Computed values

* monoclinic ZnCd2S3 (C2): DFT (PBEsol) average volume per atom 22.7 A^3/atom
* monoclinic CdMg5O6 (100) (C2/m), slab thickness = 13.9 Å: DFT (r2SCAN) electron affinity 3.02 eV
* rhombohedral AgYF4 (R-3m): SevenNet-l3i5 (machine-learned potential) average volume per atom 15.5 A^3/atom
* AgAl4 (P-6m2), Pb substituting for Ag, 16.7% Pb: DFT (PBE) density of states within about 0.4 eV of the Fermi energy 0.369 states/eV per atom
* TiGeSb, (100)-oriented film, about 7 Å thick, with lutetium in place of the outermost antimony: DFT (PBEsol) magnetic moment per atom 0.13 μB/atom
* rhombohedral NiCoSi4 (R-3m), Ag replacing Co, substitution level 1/4: DFT (PBE) lattice constant a 3.872 Å, unit cell dimension c 18.95 Å, average distance from the impurity site to the 8 nearest atoms 2.512 Å, change in average atomic volume 5.222 %
* hexagonal MoSeTe (P-6m2), Br replacing Se, substitution level 1/8: DFT (LDA) ΔE_sub 0.77 eV
* orthorhombic PtHfSi (001) (Pnma), slab thickness = 18.7 Å: r2SCAN+D3(BJ)-ATM work function φ 4.21 eV
* monoclinic AlFeLuO4 (Cm): DFT (PBE) magnetic moment per atom 0.57 μB/atom
* Sc3AlInN5 (Cmcm): DFT (r2SCAN) electron effective mass 0.32 m_0
* cubic Ge3N4 (I-43d), neutral Ge vacancy, 28-atom simulation cell: mBJ net magnetic moment of the simulation cell (spin only) 4 Bohr magnetons, maximum atom-resolved spin moment 0.590 Bohr magnetons
* tetragonal ZnSe (P4/nmm): DFT (LDA) single-crystal elastic constant C44 17.63 GPa
* Hf2ZrSnSe8, sheet: DFT (LDA) (remark: doubtful: it includes the strain energy of another functional's geometry) mixing energy relative to isostructural Hf3ZrSe8 and ZrSn3Se8 sheets 23.59 meV atom⁻¹
* trigonal Ga4Se3S (P3m1), C replacing Ga (site 4 of 4), +2% biaxial strain in the (0001) plane, 1/16 doping: SevenNet-0+D3(BJ) (machine-learned potential) ΔE_sub 4.01 eV
* Ga5AlP6 (P3m1), neutral P vacancy (site 5 of 6), 48-atom cell, from the pure elements: MACE-MPA-0+D3(BJ) (machine-learned potential) formation energy 2.78 eV
* hexagonal MoN (P63/mmc), neutral Mo vacancy (site 2 of 2), 32-atom simulation cell: DFT (PBEsol) average outward displacement of the defect's nearest neighbors 0.004 Å, greatest distance moved by any host atom 0.091 Å